amorphous mixed oxide of indium, gallium and zinc in the atomic proportions 1:3:2, O atom (bonded to 2 Ga and 1 Zn; 3.22 Å from the defect) at an O vacancy (charge +2; the missing O was bonded to 3 Ga; nearest metals Ga at 1.7 Å, Ga at 1.9 Å, Zn at 3.1 Å, Zn at 3.3 Å and Ga at 3.4 Å) / HSE06 on r2SCAN geometries (remark: such values missed their lab check; a learned potential made the glass; includes a lasting rearrangement of the glass) / ¹⁷O quadrupole coupling constant (C_Q) 4.03 MHz
amorphous In-Zn oxide (In:Zn = 1:1), O atom (bonded to 3 In and 1 Zn; 2.77 Å from the defect) at interstitial H (charge -1; as H on metal; nearest metals In at 1.8 Å, In at 2.0 Å, In at 2.9 Å, In at 2.9 Å and In at 3.0 Å) / DFT (r2SCAN) (remark: such values missed their lab check; a learned potential made the glass; usually not the lowest form at this charge; the sign means little, as η is near 1) / ¹⁷O quadrupole coupling constant (C_Q) 2.98 MHz / EFG asymmetry parameter η 0.91
amorphous In-Ga-Zn oxide (In:Ga:Zn = 1:1:2), O atom (bonded to 2 In and 2 Zn at 1.93 to 2.17 Å), defect-free, quenched sample 6 / r2SCAN with semicore states (remark: such values missed their lab check; a learned potential made the glass) / ¹⁷O quadrupole coupling constant (C_Q) -1.08 MHz
InGaZnO4 in the amorphous state, O atom (bonded to 3 Ga; 2.50 Å from the defect) at an O vacancy (charge +2; the missing O was bonded to 1 Ga and 2 Zn; nearest metals Zn at 2.2 Å, Ga at 2.5 Å, Zn at 2.8 Å, Ga at 3.1 Å and Ga at 3.5 Å) / DFT (r2SCAN) (remark: such values missed their lab check; a learned potential made the glass) / ¹⁷O quadrupole coupling constant (C_Q) 4.24 MHz / EFG asymmetry parameter η 0.75
amorphous mixed oxide of indium, gallium and zinc in the atomic proportions 2:1:1, O atom (bonded to 3 In and 1 Zn; 3.25 Å from the defect) at interstitial H (charge -1; as a hydroxyl; nearest metals Ga at 2.3 Å, Zn at 2.5 Å, In at 2.7 Å, In at 2.8 Å and Zn at 2.8 Å) / LAK on r2SCAN geometries (remark: such values missed their lab check; a learned potential made the glass; it may ionize in a larger cell; metals trap two of the electrons, and in HSE06 such forms are almost never as stable as charge +1; includes a lasting rearrangement of the glass) / ¹⁷O quadrupole coupling constant (C_Q) 3.17 MHz
amorphous In-Zn mixed oxide with a molar In-to-Zn ratio of 2:1, O atom (bonded to 4 In at 2.14 to 2.28 Å) (the 2nd highest in coupling of 3 such), quenched sample no. 1, free of defects / LAK on r2SCAN geometries (remark: such values missed their lab check; a learned potential made the glass) / ¹⁷O quadrupole coupling constant (C_Q) -1.43 MHz
amorphous mixed oxide of indium, gallium and zinc in the atomic proportions 1:2:1, O atom (bonded to 2 In and 1 Ga at 1.89 to 2.18 Å), quenched sample no. 2, free of defects / r2SCAN with semicore states (remark: such values missed their lab check; a learned potential made the glass) / ¹⁷O quadrupole coupling constant (C_Q) 6.14 MHz
amorphous mixed oxide of indium, gallium and zinc in the atomic proportions 2:3:1, O atom (bonded to 1 In and 2 Ga at 1.86 to 2.15 Å), quenched sample no. 2, free of defects / LAK on r2SCAN geometries (remark: such values missed their lab check; a learned potential made the glass) / ¹⁷O quadrupole coupling constant (C_Q) 4.72 MHz
amorphous In-Zn mixed oxide with a molar In-to-Zn ratio of 1:5, O atom (bonded to 4 Zn; 3.46 Å from the defect) at an O vacancy (charge +2; the missing O was bonded to 2 In and 2 Zn; nearest metals In at 1.8 Å, Zn at 2.2 Å, Zn at 2.5 Å, In at 2.9 Å and Zn at 3.2 Å) / HSE06 on r2SCAN geometries (remark: such values missed their lab check; a learned potential made the glass) / ¹⁷O quadrupole coupling constant (C_Q) -3.12 MHz
amorphous In-Ga-Zn oxide (In:Ga:Zn = 4:2:3), O atom (bonded to 1 In, 1 Ga and 2 Zn; to 1 In, 1 Ga and 1 Zn without the defect; 2.86 Å from the defect) at interstitial H (charge -1; as H on metal; nearest metals Zn at 1.7 Å, In at 2.0 Å, Ga at 2.5 Å, Zn at 3.0 Å and In at 3.1 Å) / HSE06 on r2SCAN geometries (remark: such values missed their lab check; a learned potential made the glass; usually not the lowest form at this charge; includes a lasting rearrangement of the glass) / ¹⁷O quadrupole coupling constant (C_Q) -2.22 MHz
amorphous mixed oxide of indium, gallium and zinc in the atomic proportions 1:1:4, O atom (bonded to 1 Ga and 3 Zn; 2.93 Å from the defect) at an O vacancy holding one H (charge +1; as H on metal; the missing O was bonded to 2 Ga and 1 Zn; nearest metals Zn at 1.9 Å, Ga at 1.9 Å, Ga at 1.9 Å, Ga at 3.2 Å and Ga at 3.4 Å) / LAK on r2SCAN geometries (remark: such values missed their lab check; a learned potential made the glass) / ¹⁷O quadrupole coupling constant (C_Q) -2.98 MHz
amorphous In-Ga-Zn oxide (In:Ga:Zn = 5:1:6), O atom (bonded to 1 In and 3 Zn; 3.13 Å from the defect) at an O vacancy holding two H (charge +2; as one H on metal and a hydroxyl; the missing O was bonded to 1 In, 1 Ga and 1 Zn; nearest metals Zn at 1.7 Å, Ga at 2.0 Å, In at 2.8 Å, Zn at 3.3 Å and Zn at 3.3 Å) / LAK on r2SCAN geometries (remark: such values missed their lab check; a learned potential made the glass) / ¹⁷O quadrupole coupling constant (C_Q) 1.84 MHz
amorphous Ga-Zn mixed oxide with a molar Ga-to-Zn ratio of 5:1, O atom (bonded to 3 Ga; 3.83 Å from the defect) at an O vacancy (charge +2; the missing O was bonded to 2 Ga and 1 Zn; nearest metals Ga at 2.0 Å, Zn at 2.4 Å, Ga at 2.9 Å, Ga at 3.0 Å and Ga at 3.1 Å) / DFT (r2SCAN) (remark: such values missed their lab check; a learned potential made the glass; includes a lasting rearrangement of the glass) / ¹⁷O quadrupole coupling constant (C_Q) 5.90 MHz / EFG asymmetry parameter η 0.05
amorphous In-Ga mixed oxide with a molar In-to-Ga ratio of 1:1, O atom (of a hydroxyl; neighbours Ga at 1.89 Å (which has 4 O), In at 2.28 Å (6 O); H at 0.971 Å; 0.97 Å from the defect) at an O vacancy holding two H (charge +2; as one H on metal and a hydroxyl; the missing O was bonded to 1 In and 2 Ga; nearest metals Ga at 1.8 Å, Ga at 1.9 Å, In at 2.4 Å, Ga at 3.4 Å and In at 3.8 Å) / HSE06 on r2SCAN geometries (remark: such values missed their lab check; a learned potential made the glass) / ¹⁷O quadrupole coupling constant (C_Q) -7.36 MHz / EFG asymmetry parameter η 0.77
amorphous mixed oxide of indium, gallium and zinc in the atomic proportions 3:1:2, O atom (bonded to 1 In, 1 Ga and 2 Zn; 3.91 Å from the defect) at an O vacancy holding two H (charge 0; as two H on metals; the missing O was bonded to 4 In; nearest metals In at 1.9 Å, In at 2.2 Å, In at 2.4 Å, In at 2.4 Å and Ga at 3.4 Å) / DFT (r2SCAN) (remark: such values missed their lab check; a learned potential made the glass) / ¹⁷O quadrupole coupling constant (C_Q) -2.55 MHz / EFG asymmetry parameter η 0.09
amorphous mixed oxide of indium, gallium and zinc in the atomic proportions 2:1:2, O atom (bonded to 2 In, 1 Ga and 1 Zn at 1.93 to 2.28 Å), quenched sample no. 2, free of defects / DFT (r2SCAN) (remark: such values missed their lab check; a learned potential made the glass; the sign means little, as η is near 1) / ¹⁷O quadrupole coupling constant (C_Q) -2.28 MHz / EFG asymmetry parameter η 0.90